Computed values

Ta2AlC MAX phase (space group P63/mmc), Cr substituting for Al, 1 in 8
functional: r2SCAN
remark: doubtful
lattice constant c: 14.00 Å
average distance from the impurity site to the 12 nearest atoms: 2.978 Å
relative variation of the volume per atom: 0.388 %

Y3Pt2Ni (space group P4/mmm)
functional: r2SCAN
remark: doubtful: the k-mesh, or the interpolation on it, may be too coarse
lattice constant c: 10.35 Å

BeS4Zn3 (space group Fmm2)
functional: HSE06
lattice constant c: 10.52 Å
volumetric mass density: 3.774 g cm⁻³
mean distance to the closest neighbouring atom: 2.205 Å
Zn–neighbour distance averaged over the 4 closest atoms: 2.342 Å

rhombohedral graphite (carbon)
functional: r2SCAN+rVV10
remark: doubtful: the k-mesh, or the interpolation on it, may be too coarse
lattice constant c: 9.977 Å
measured: a = 2.46, c = 10.06 Å (graphite, rhombohedral)